Relaxed structures from a DFT study of interstitial H near the interface of SiO2 on Si0.5Ge0.5(001) strained to Si

They can include metastable forms and reference structures, such as a clean host or a free molecule. Learned potentials proposed many of the starting structures, and made any amorphous part.

A periodic cell (Ge44H7O69Si89, charge +1), relaxed in HSE06:
209
Lattice="10.8886 0 0 0 10.8886 0 0.5626 0.159 30.5215" pbc="T T T"
O 2.868 8.152 0.148
O 8.374 2.669 0.274
Si 4.405 4.153 0.638
Si 1.696 7.079 0.595
Si 3.936 9.312 0.64
Si 1.325 1.226 0.713
Si 7.283 1.54 0.776
Si 7.513 7.346 0.783
Si 9.147 9.104 0.76
Si 9.443 3.782 0.855
Si 2.811 5.4 1.878
Si 8.315 5.493 2.018
Ge 0.144 8.227 1.974
Ge 5.628 8.227 1.953
Si 2.806 10.863 2.017
Ge 5.719 2.797 2.058
Si 8.283 10.82 2.125
Ge 0.117 2.633 2.176
Ge 4.211 6.767 3.316
Ge 4.215 1.385 3.364
Si 1.544 4.084 3.398
Ge 9.719 6.792 3.441
Si 1.493 9.545 3.445
Si 7.021 4.158 3.483
Si 6.885 9.553 3.491
Ge 9.627 1.267 3.561
Si 2.894 2.769 4.794
Ge 5.56 5.437 4.839
Si 2.885 8.177 4.751
Si 8.313 8.197 4.799
Si 8.329 2.767 4.857
Ge 0.183 5.396 4.856
Ge 0.149 10.811 4.934
Ge 5.536 10.901 4.873
Ge 1.556 1.385 6.228
Ge 6.972 1.397 6.248
Si 4.199 4.089 6.243
Ge 1.58 6.817 6.22
Ge 6.982 6.827 6.226
Si 4.161 9.515 6.221
Si 9.671 4.07 6.258
Si 9.615 9.489 6.278
Si 2.88 5.428 7.649
Si 8.311 5.411 7.619
Ge 0.159 8.175 7.64
Ge 5.586 8.221 7.632
Si 2.849 10.858 7.628
Si 8.297 10.872 7.647
Ge 0.168 2.749 7.665
Ge 5.597 2.78 7.655
Ge 4.192 1.366 9.012
Ge 9.659 6.773 9.028
Si 1.52 9.535 9.046
Ge 9.642 1.358 9.067
Si 1.557 4.088 9.053
Si 6.998 4.101 9.058
Ge 4.215 6.822 9.063
Si 6.957 9.555 9.052
Si 2.899 2.755 10.439
Ge 11.045 5.392 10.45
Si 8.311 8.18 10.386
Ge 5.564 10.902 10.445
Si 8.317 2.766 10.473
Ge 5.619 5.43 10.466
Si 2.864 8.225 10.454
Ge 11.037 10.852 10.473
Ge 1.575 1.37 11.847
Ge 1.55 6.79 11.844
Si 9.605 9.49 11.808
Ge 6.927 1.409 11.875
Si 4.232 4.085 11.854
Si 9.677 4.079 11.881
Ge 7.027 6.824 11.863
Si 4.175 9.595 11.856
Si 2.923 5.419 13.245
Ge 10.966 8.13 13.203
Ge 5.599 8.26 13.178
Si 8.242 10.813 13.169
Ge 11.085 2.74 13.257
Si 8.366 5.431 13.284
Si 2.876 10.914 13.327
Ge 5.571 2.812 13.358
Ge 9.629 1.257 14.5
Si 1.458 9.47 14.543
Si 1.608 4.086 14.648
Ge 4.279 6.867 14.601
Si 7.042 4.151 14.72
Si 6.926 9.545 14.652
Ge 4.173 1.444 14.827
Ge 9.665 6.791 14.768
Si 8.395 2.672 15.948
Si 2.802 8.179 15.935
Si 10.948 10.734 15.871
Ge 11.159 5.385 16.096
Ge 5.825 5.706 16.083
Si 8.272 8.248 16.074
Ge 5.648 10.925 16.137
Si 3.009 3.031 16.25
O 1.1 0.871 16.615
Si 10.093 3.609 17.24
Si 3.976 9.651 17.282
Si 7.338 1.183 17.4
Si 4.249 4.641 17.367
Si 1.856 6.606 17.391
Si 9.441 9.76 17.367
Si 0.805 2 17.737
O 2.287 2.677 17.734
Ge 6.983 7.128 17.765
O 8.412 10.935 17.912
O 3.171 5.767 18
H 3.112 10.557 18.085
H 9.654 4.01 18.587
O 6.793 2.023 18.691
O 5.045 4.047 18.661
O 1.138 7.23 18.714
Si 5.385 8.592 18.728
O 9.998 8.951 18.686
O 11.216 1.216 19.068
Si 6.334 3.404 19.387
Si 10.652 7.672 19.438
O 7.572 4.459 19.457
O 9.625 6.404 19.458
H 3.989 6.826 19.53
Si 8.057 6.003 19.674
O 5.939 9.723 19.76
O 4.561 7.502 19.958
Si 10.915 1.198 20.649
O 5.838 3.073 20.87
O 11.062 8.119 20.932
O 9.324 1.113 20.999
O 0.651 2.551 21.233
Si 5.645 10.354 21.228
O 4.679 0.743 21.273
O 7.797 6.316 21.258
O 0.71 10.741 21.251
O 3.254 2.906 21.516
Si 4.722 2.302 21.736
Si 4.495 7.621 21.692
Si 10.954 9.406 21.903
O 7.05 10.774 21.852
O 1.58 4.886 21.962
O 2.992 7.176 21.974
O 4.87 9.141 22.002
Si 8.601 0.192 22.132
Si 1.788 3.267 22.111
O 9.377 9.666 22.169
O 5.533 6.621 22.349
Si 7.035 6.079 22.674
Si 2.295 6.003 22.876
O 6.972 4.527 23.12
O 5.226 2.486 23.26
O 0.822 9.118 23.289
O 8.719 0.928 23.548
O 1.579 2.731 23.611
O 3.491 5.246 23.641
O 7.64 6.945 23.891
O 1.32 6.656 23.961
Si 6.208 3.468 24.1
H 2.005 3.154 24.361
Si 0.636 8.031 24.47
O 9.976 7.729 24.688
O 7.225 2.548 24.937
Si 8.103 1.193 25.012
O 5.341 4.322 25.16
Si 3.933 5.097 25.183
Si 8.559 7.21 25.209
O 7.195 10.801 25.444
O 2.751 4.198 25.828
O 4.081 6.557 25.832
O 1.295 8.566 25.819
O 9.346 1.441 26.006
O 8.734 5.816 26.019
O 7.954 8.367 26.169
O 5.441 8.827 26.22
H 2.78 10.555 26.3
Si 6.882 9.555 26.441
O 0.781 2.674 26.68
Si 4.553 7.658 26.927
Si 2.117 9.409 26.932
Si 10.172 2.228 27.146
Si 2.052 3.555 27.141
O 9.375 3.608 27.474
Si 8.992 5.188 27.495
O 3.242 8.385 27.533
O 3.156 2.622 27.851
O 5.318 4.166 27.927
O 6.915 10.173 27.939
O 5.42 6.842 28.03
O 1.643 4.764 28.111
O 1.095 9.95 28.061
O 10.215 6.026 28.177
O 5.411 1.467 28.274
O 7.626 5.37 28.329
O 10.349 1.171 28.363
Si 4.601 2.837 28.537
Si 6.044 5.459 28.607
Si 6.173 0.239 29.019
Si 0.597 5.534 29.067
Si 11.024 10.762 29.08
O 9.923 9.745 29.703
O 1.421 6.718 29.793
O 5.108 10.225 29.839
H 7.783 7.261 29.875
O 7.262 0.914 29.991
O 4.44 3.155 30.114
O 10.899 4.487 30.132
H 2.497 2.27 30.248
O 5.779 5.391 30.208
O 0.961 0.343 30.378

A periodic cell (Ge44H7O69Si89, net moment 1 μB), relaxed in HSE06:
209
Lattice="10.8886 0 0 0 10.8886 0 0.5626 0.159 30.5215" pbc="T T T"
O 2.872 8.14 0.158
O 8.376 2.658 0.276
Si 4.404 4.145 0.638
Si 1.702 7.067 0.605
Si 3.94 9.302 0.646
Si 1.325 1.21 0.715
Si 7.283 1.53 0.776
Si 7.514 7.335 0.782
Si 9.149 9.094 0.757
Si 9.447 3.768 0.859
Si 2.812 5.388 1.885
Si 8.315 5.48 2.017
Ge 0.144 8.215 1.976
Ge 5.63 8.212 1.956
Si 2.806 10.85 2.021
Ge 5.717 2.785 2.057
Si 8.282 10.807 2.124
Ge 0.115 2.613 2.18
Ge 4.211 6.755 3.322
Ge 4.214 1.372 3.366
Si 1.542 4.067 3.4
Ge 9.716 6.778 3.441
Si 1.491 9.532 3.449
Si 7.019 4.146 3.484
Si 6.886 9.54 3.491
Ge 9.624 1.251 3.566
Si 2.89 2.753 4.796
Ge 5.558 5.421 4.843
Si 2.881 8.162 4.757
Si 8.309 8.181 4.801
Si 8.324 2.753 4.86
Ge 0.178 5.379 4.856
Ge 0.145 10.795 4.939
Ge 5.535 10.885 4.873
Ge 1.551 1.371 6.231
Si 4.193 4.071 6.244
Ge 1.573 6.798 6.222
Ge 6.978 6.814 6.229
Si 4.16 9.501 6.225
Ge 6.966 1.381 6.251
Si 9.666 4.055 6.261
Si 9.61 9.472 6.28
Si 8.306 5.397 7.62
Ge 0.152 8.155 7.641
Ge 5.577 8.201 7.639
Si 2.849 10.847 7.628
Si 8.289 10.852 7.648
Ge 0.16 2.732 7.67
Ge 5.588 2.762 7.658
Si 2.871 5.406 7.651
Ge 4.181 1.357 9.023
Ge 9.649 6.757 9.034
Si 1.524 9.514 9.034
Ge 9.634 1.337 9.068
Si 1.547 4.07 9.062
Si 6.988 4.085 9.056
Ge 4.205 6.793 9.067
Si 6.948 9.539 9.056
Si 8.297 8.16 10.393
Ge 5.551 10.885 10.449
Si 2.89 2.747 10.459
Si 8.303 2.748 10.468
Ge 5.606 5.4 10.473
Ge 11.034 5.377 10.457
Si 2.853 8.198 10.451
Ge 11.043 10.829 10.456
Ge 1.566 1.34 11.848
Si 9.618 9.47 11.789
Ge 6.908 1.402 11.874
Si 4.219 4.075 11.888
Si 9.657 4.06 11.877
Ge 1.539 6.774 11.852
Ge 7.001 6.804 11.866
Si 4.167 9.562 11.851
Si 8.259 10.808 13.125
Ge 11.074 2.722 13.241
Ge 10.945 8.103 13.212
Ge 5.586 8.244 13.194
Si 2.923 5.44 13.277
Si 8.328 5.4 13.28
Si 2.855 10.86 13.32
Ge 5.544 2.768 13.392
Ge 9.606 1.255 14.485
Si 1.602 4.057 14.624
Si 1.439 9.434 14.56
Si 6.974 9.532 14.609
Si 6.999 4.146 14.741
Ge 4.26 6.906 14.67
Ge 4.154 1.337 14.847
Ge 9.624 6.758 14.759
Si 10.919 10.723 15.847
Si 8.363 2.653 15.938
Ge 11.115 5.34 16.047
Si 2.758 8.199 16.025
Ge 5.799 5.716 16.121
Si 8.246 8.225 16.073
Ge 5.72 10.873 16.106
Si 3.004 2.968 16.204
O 1.064 0.855 16.601
Si 10.059 3.593 17.22
Si 4.213 4.578 17.333
Si 9.431 9.742 17.343
Si 7.34 1.162 17.416
Si 1.786 6.526 17.361
Si 0.782 1.997 17.714
O 2.267 2.66 17.688
H 3.578 10.975 17.663
Ge 6.862 7.236 17.762
Si 3.4 9.513 17.844
O 3.049 5.611 17.872
O 8.433 10.93 17.91
O 4.986 3.934 18.61
H 9.615 4.02 18.559
O 10.019 8.94 18.644
O 6.821 2.02 18.7
O 1.044 7.084 18.696
H 2.259 9.401 18.8
Si 5.254 8.597 18.92
O 11.202 1.24 19.058
Si 6.306 3.405 19.362
O 7.499 4.509 19.381
Si 10.611 7.642 19.419
O 9.523 6.434 19.457
Si 7.945 6.06 19.648
O 5.903 9.884 19.726
O 4.838 7.514 20.099
Si 10.927 1.255 20.643
O 5.848 3.112 20.866
O 11.041 8.139 20.896
O 9.341 1.206 21.019
O 0.683 2.616 21.189
O 7.703 6.326 21.243
Si 5.634 10.433 21.231
O 0.697 10.782 21.236
O 4.638 0.809 21.298
O 3.266 2.999 21.527
Si 4.719 2.363 21.738
Si 4.599 7.686 21.694
O 7.041 10.917 21.828
O 1.597 4.985 21.927
Si 10.924 9.436 21.852
O 3.072 7.273 22.019
Si 8.596 0.256 22.111
Si 1.79 3.366 22.082
O 4.938 9.229 22.069
O 9.343 9.711 22.094
O 5.552 6.729 22.569
Si 7.04 6.126 22.709
Si 2.346 6.087 22.842
O 6.995 4.568 23.162
O 5.227 2.54 23.264
O 0.763 9.159 23.255
O 8.743 0.926 23.564
O 1.529 2.837 23.581
O 3.479 5.252 23.637
O 1.357 6.715 23.944
O 7.801 6.958 23.87
Si 6.216 3.502 24.109
H 1.976 3.247 24.326
Si 0.693 8.092 24.458
O 10.068 7.776 24.844
O 7.222 2.556 24.941
Si 8.101 1.201 25.009
O 5.342 4.344 25.179
Si 3.929 5.111 25.169
Si 8.625 7.226 25.234
O 7.196 10.807 25.452
O 1.44 8.691 25.737
O 2.753 4.203 25.828
O 4.061 6.56 25.85
O 9.334 1.447 26.023
O 8.758 5.823 26.045
O 7.958 8.366 26.18
O 5.446 8.824 26.225
Si 6.887 9.553 26.437
H 2.881 10.64 26.441
O 0.784 2.668 26.68
Si 4.557 7.656 26.931
Si 2.179 9.457 26.948
Si 2.055 3.554 27.13
Si 10.175 2.227 27.151
O 9.39 3.609 27.499
Si 9.001 5.188 27.512
O 3.262 8.395 27.563
O 3.155 2.622 27.851
O 5.329 4.154 27.936
O 6.914 10.167 27.942
O 5.428 6.835 28.033
O 1.64 4.756 28.11
O 1.091 9.934 28.051
O 10.214 6.026 28.215
O 5.404 1.457 28.283
O 7.632 5.36 28.346
O 10.359 1.167 28.369
Si 4.599 2.831 28.537
Si 6.048 5.453 28.61
Si 6.172 0.229 29.019
Si 0.605 5.521 29.078
Si 11.03 10.751 29.073
O 9.927 9.737 29.703
O 1.433 6.703 29.803
O 5.111 10.217 29.848
H 7.782 7.254 29.875
O 7.262 0.907 29.991
O 4.434 3.149 30.116
O 10.92 4.469 30.147
O 5.776 5.385 30.212
H 2.496 2.262 30.256
O 0.971 0.324 30.374

A periodic cell (Ge44H7O69Si89, charge -1), relaxed in HSE06:
209
Lattice="10.8886 0 0 0 10.8886 0 0.5626 0.159 30.5215" pbc="T T T"
O 2.878 8.147 0.151
O 8.38 2.665 0.27
Si 4.412 4.15 0.637
Si 1.708 7.073 0.603
Si 3.947 9.308 0.643
Si 1.333 1.217 0.711
Si 7.289 1.536 0.774
Si 7.522 7.343 0.78
Si 9.159 9.101 0.756
Si 9.451 3.774 0.858
Si 2.82 5.393 1.883
Si 8.322 5.487 2.016
Ge 0.152 8.221 1.976
Ge 5.636 8.219 1.955
Si 2.813 10.856 2.018
Ge 5.724 2.791 2.057
Si 8.289 10.814 2.122
Ge 0.119 2.616 2.177
Ge 4.217 6.761 3.323
Ge 4.221 1.378 3.368
Si 1.548 4.073 3.397
Ge 9.723 6.785 3.442
Si 1.499 9.539 3.449
Si 7.026 4.152 3.484
Si 6.893 9.547 3.49
Ge 9.629 1.258 3.568
Si 2.896 2.76 4.797
Ge 5.565 5.429 4.845
Si 2.888 8.17 4.759
Si 8.316 8.189 4.802
Si 8.33 2.76 4.862
Ge 0.187 5.385 4.856
Ge 0.153 10.802 4.94
Ge 5.545 10.892 4.875
Ge 1.558 1.38 6.234
Si 4.2 4.078 6.246
Ge 1.581 6.805 6.224
Ge 6.984 6.822 6.232
Si 4.169 9.507 6.228
Ge 6.973 1.389 6.256
Si 9.674 4.061 6.263
Si 9.617 9.479 6.281
Si 8.313 5.405 7.622
Ge 0.159 8.163 7.644
Ge 5.584 8.208 7.647
Si 2.859 10.856 7.631
Ge 0.166 2.739 7.676
Ge 5.593 2.77 7.663
Si 2.88 5.414 7.653
Si 8.299 10.86 7.652
Ge 4.188 1.365 9.032
Ge 9.655 6.766 9.036
Si 1.535 9.522 9.036
Ge 9.643 1.342 9.076
Si 1.556 4.079 9.065
Si 6.995 4.095 9.059
Ge 4.212 6.798 9.075
Si 6.955 9.55 9.062
Si 8.304 8.17 10.397
Si 2.897 2.758 10.468
Si 8.304 2.753 10.472
Ge 5.614 5.405 10.485
Ge 11.042 5.387 10.458
Si 2.865 8.21 10.456
Ge 11.058 10.835 10.463
Ge 5.559 10.893 10.46
Si 9.624 9.482 11.793
Ge 1.586 1.342 11.859
Ge 6.912 1.415 11.887
Si 4.232 4.077 11.906
Si 9.663 4.068 11.873
Ge 1.546 6.786 11.853
Ge 7.001 6.822 11.873
Si 4.175 9.569 11.866
Si 8.255 10.806 13.13
Ge 11.081 2.727 13.235
Ge 10.956 8.118 13.214
Ge 5.614 8.278 13.216
Si 8.333 5.411 13.272
Si 2.936 5.461 13.28
Si 2.889 10.886 13.347
Ge 5.529 2.751 13.422
Ge 9.602 1.271 14.474
Si 1.621 4.056 14.61
Si 1.457 9.448 14.56
Si 6.955 9.604 14.649
Si 7.006 4.151 14.726
Ge 9.63 6.766 14.749
Ge 4.262 6.942 14.678
Ge 4.239 1.271 14.926
Si 10.912 10.73 15.828
Si 8.34 2.645 15.937
Ge 11.118 5.333 16.023
Si 8.239 8.236 16.043
Ge 5.795 5.717 16.104
Si 2.762 8.227 16.055
Si 3.022 2.945 16.183
Ge 5.577 10.627 16.314
O 1.044 0.869 16.589
Si 10.039 3.602 17.194
Si 7.271 1.114 17.344
Si 4.204 4.575 17.31
Si 1.777 6.525 17.342
Si 9.42 9.747 17.32
Si 0.77 2.019 17.693
O 2.257 2.676 17.666
Ge 6.833 7.259 17.731
O 3.039 5.606 17.85
H 3.359 0.133 17.884
Si 3.356 9.539 17.899
O 8.435 10.943 17.877
H 9.616 4.05 18.533
O 6.808 2.018 18.647
O 4.97 3.941 18.6
O 10.02 8.945 18.623
O 1.013 7.035 18.687
H 2.199 9.256 18.817
Si 5.226 8.615 18.9
O 11.203 1.27 19.051
Si 6.302 3.392 19.318
O 7.482 4.513 19.359
O 9.489 6.446 19.442
Si 10.593 7.637 19.39
Si 7.91 6.071 19.613
O 5.917 9.873 19.737
O 4.865 7.517 20.107
Si 10.921 1.259 20.627
O 5.856 3.095 20.835
O 11.024 8.13 20.875
O 9.335 1.211 21.011
O 0.677 2.608 21.208
O 7.681 6.328 21.221
Si 5.633 10.43 21.226
O 0.683 10.78 21.217
O 4.63 0.802 21.297
O 3.27 3.003 21.506
Si 4.725 2.361 21.707
Si 4.609 7.691 21.689
Si 10.912 9.431 21.82
O 7.031 10.93 21.843
O 1.598 4.981 21.928
O 3.079 7.275 22.018
Si 8.592 0.257 22.096
Si 1.799 3.361 22.073
O 4.939 9.233 22.083
O 9.332 9.709 22.076
O 5.551 6.738 22.591
Si 7.04 6.133 22.69
Si 2.35 6.089 22.83
O 5.227 2.55 23.239
O 7.002 4.575 23.153
O 0.751 9.155 23.228
O 8.758 0.918 23.558
O 1.564 2.834 23.58
O 3.48 5.252 23.633
O 1.361 6.718 23.937
O 7.819 6.957 23.853
Si 6.218 3.504 24.086
H 2.012 3.26 24.314
Si 0.697 8.099 24.436
O 7.223 2.554 24.92
O 10.079 7.782 24.853
Si 8.108 1.204 24.993
O 5.347 4.338 25.168
Si 3.94 5.113 25.158
Si 8.631 7.229 25.219
O 7.203 10.813 25.449
O 1.454 8.711 25.707
O 2.763 4.213 25.83
O 4.077 6.561 25.842
O 9.336 1.459 26.014
O 8.763 5.827 26.037
O 7.956 8.365 26.167
O 5.447 8.834 26.226
Si 6.893 9.557 26.43
H 2.895 10.647 26.446
O 0.791 2.674 26.677
Si 4.561 7.659 26.924
Si 2.183 9.461 26.932
Si 10.179 2.233 27.142
Si 2.062 3.56 27.127
O 9.396 3.616 27.494
Si 9.007 5.195 27.504
O 3.259 8.392 27.549
O 3.162 2.627 27.848
O 5.337 4.159 27.931
O 6.923 10.17 27.936
O 5.431 6.84 28.03
O 1.089 9.934 28.032
O 1.645 4.76 28.11
O 10.221 6.032 28.208
O 5.411 1.461 28.277
O 7.637 5.368 28.338
O 10.363 1.17 28.358
Si 4.608 2.836 28.532
Si 6.054 5.459 28.605
Si 6.18 0.233 29.014
Si 0.609 5.527 29.076
Si 11.039 10.755 29.062
O 9.938 9.745 29.699
O 1.438 6.709 29.799
O 5.118 10.221 29.841
H 7.79 7.264 29.873
O 7.269 0.913 29.985
O 4.446 3.154 30.111
O 10.921 4.476 30.142
O 5.784 5.39 30.207
H 2.507 2.275 30.26
O 0.993 0.333 30.352

A periodic cell (Ge44H7O69Si89, charge -1), relaxed in HSE06:
209
Lattice="10.8886 0 0 0 10.8886 0 0.5626 0.159 30.5215" pbc="T T T"
O 2.871 8.131 0.141
O 8.374 2.649 0.263
Si 4.412 4.136 0.627
Si 1.7 7.057 0.592
Si 3.94 9.291 0.634
Si 1.329 1.204 0.707
Si 9.152 9.089 0.746
Si 7.282 1.521 0.769
Si 9.445 3.76 0.847
Si 7.516 7.328 0.77
Si 2.813 5.376 1.869
Ge 5.629 8.202 1.946
Si 8.315 5.472 2.007
Ge 0.144 8.206 1.966
Si 2.807 10.839 2.011
Ge 5.718 2.776 2.052
Si 8.28 10.797 2.116
Ge 0.112 2.602 2.17
Ge 4.21 6.742 3.312
Ge 4.213 1.362 3.36
Si 1.541 4.058 3.388
Ge 9.716 6.769 3.434
Si 1.492 9.522 3.44
Si 7.021 4.137 3.477
Si 6.883 9.53 3.484
Ge 9.621 1.241 3.559
Si 2.879 8.148 4.747
Si 2.887 2.742 4.789
Ge 0.178 5.369 4.848
Ge 5.556 5.409 4.836
Si 8.306 8.17 4.795
Si 8.321 2.741 4.853
Ge 0.144 10.783 4.931
Ge 5.532 10.874 4.87
Ge 1.547 1.361 6.225
Ge 6.964 1.371 6.248
Si 4.191 4.059 6.238
Ge 1.572 6.789 6.217
Ge 6.974 6.802 6.225
Si 4.154 9.485 6.219
Si 9.664 4.043 6.253
Si 9.608 9.46 6.275
Si 2.871 5.397 7.645
Si 8.301 5.381 7.615
Ge 0.148 8.143 7.639
Ge 5.575 8.19 7.636
Si 2.837 10.827 7.622
Si 8.288 10.841 7.645
Ge 0.154 2.72 7.666
Ge 5.582 2.748 7.657
Ge 4.178 1.327 9.011
Ge 9.647 6.739 9.028
Si 1.508 9.507 9.043
Ge 9.629 1.325 9.069
Si 1.546 4.058 9.052
Si 6.983 4.073 9.056
Ge 4.201 6.785 9.065
Si 6.949 9.526 9.055
Si 2.882 2.716 10.435
Si 8.3 8.145 10.389
Si 2.85 8.194 10.45
Ge 5.547 10.865 10.45
Si 8.294 2.73 10.471
Ge 5.604 5.394 10.473
Ge 11.034 5.362 10.454
Ge 11.021 10.818 10.477
Ge 1.532 6.772 11.844
Si 9.588 9.457 11.816
Ge 1.566 1.329 11.852
Ge 6.899 1.384 11.88
Si 4.211 4.04 11.853
Si 9.655 4.043 11.874
Ge 7.002 6.801 11.867
Si 4.163 9.55 11.864
Ge 11.061 2.7 13.248
Si 2.914 5.4 13.228
Ge 10.964 8.117 13.221
Ge 5.579 8.221 13.208
Si 8.191 10.763 13.166
Si 8.338 5.395 13.273
Si 2.863 10.865 13.335
Ge 5.527 2.76 13.379
Ge 9.599 1.2 14.47
Si 1.591 4.066 14.611
Ge 4.255 6.823 14.626
Si 1.497 9.4 14.587
Si 7.006 4.122 14.712
Ge 9.634 6.763 14.746
Si 6.881 9.532 14.696
Ge 4.173 1.343 14.864
Si 10.942 10.694 15.846
Si 8.342 2.609 15.907
Si 2.898 8.199 16.018
Ge 11.137 5.373 16.054
Ge 5.831 5.695 16.102
Si 8.24 8.207 16.069
Si 2.996 2.991 16.191
Ge 5.521 10.771 16.27
O 1.017 0.927 16.541
Si 10.014 3.615 17.176
Si 4.235 4.585 17.33
Si 1.853 6.582 17.348
Si 9.426 9.73 17.335
Si 7.277 1.124 17.377
Si 3.696 9.768 17.536
Si 0.735 2.034 17.682
O 2.197 2.74 17.65
Ge 6.893 7.203 17.781
O 3.07 5.613 17.874
O 8.409 10.915 17.868
H 9.544 4.042 18.503
O 5.024 3.979 18.623
O 6.845 2.025 18.674
O 1.099 7.17 18.669
O 9.993 8.939 18.66
Si 5.212 8.595 18.821
H 4.011 1.124 19.009
O 11.194 1.247 19.029
H 3.842 1.848 19.046
Si 6.324 3.385 19.366
O 9.592 6.402 19.444
Si 10.64 7.647 19.399
O 7.527 4.476 19.46
Si 8.006 6.031 19.639
O 5.896 9.829 19.724
O 4.729 7.522 20.003
Si 10.935 1.222 20.611
O 5.845 3.03 20.857
O 11.062 8.119 20.891
O 9.352 1.154 20.999
O 0.683 2.572 21.196
O 7.794 6.335 21.243
Si 5.655 10.345 21.235
O 0.723 10.756 21.206
O 4.67 0.717 21.425
O 3.275 2.917 21.549
Si 4.58 7.622 21.605
Si 4.737 2.292 21.757
Si 10.967 9.415 21.843
O 7.076 10.818 21.821
O 1.613 4.925 21.917
O 3.06 7.228 21.997
Si 8.617 0.213 22.101
Si 1.8 3.307 22.082
O 4.98 9.124 22.07
O 9.397 9.689 22.137
O 5.535 6.603 22.419
Si 7.044 6.098 22.655
Si 2.346 6.043 22.821
O 7.04 4.542 23.135
O 0.823 9.132 23.243
O 5.245 2.537 23.279
O 8.736 0.926 23.541
O 1.531 2.802 23.592
O 3.482 5.223 23.631
O 1.347 6.665 23.924
O 7.702 6.956 23.871
Si 6.246 3.503 24.095
H 2.001 3.213 24.32
Si 0.679 8.045 24.42
O 10.03 7.745 24.729
O 7.244 2.562 24.948
Si 8.113 1.2 24.99
O 5.381 4.367 25.161
Si 3.953 5.104 25.154
Si 8.597 7.219 25.187
O 7.204 10.811 25.447
O 2.793 4.191 25.836
O 4.07 6.561 25.825
O 1.369 8.602 25.755
O 9.356 1.433 26
O 8.758 5.824 26.015
O 7.976 8.368 26.158
O 5.459 8.82 26.218
H 2.821 10.589 26.34
Si 6.9 9.55 26.423
O 0.797 2.666 26.666
Si 4.561 7.652 26.91
Si 2.145 9.418 26.908
Si 10.186 2.222 27.127
Si 2.07 3.546 27.123
O 9.395 3.605 27.465
Si 9.002 5.184 27.479
O 3.26 8.392 27.53
O 3.156 2.605 27.855
O 5.329 4.141 27.921
O 6.927 10.155 27.933
O 5.422 6.824 28.017
O 1.09 9.928 28.029
O 1.646 4.747 28.103
O 10.217 6.016 28.188
O 5.41 1.442 28.267
O 7.632 5.353 28.314
O 10.367 1.166 28.351
Si 4.606 2.817 28.527
Si 6.049 5.442 28.589
Si 6.178 0.216 29.007
Si 0.602 5.513 29.061
Si 11.036 10.748 29.055
O 9.932 9.739 29.691
O 1.427 6.696 29.788
O 5.115 10.203 29.833
H 7.784 7.245 29.863
O 7.262 0.898 29.982
O 4.451 3.133 30.106
O 10.91 4.463 30.128
O 5.784 5.373 30.192
O 0.988 0.322 30.347
H 2.506 2.265 30.259
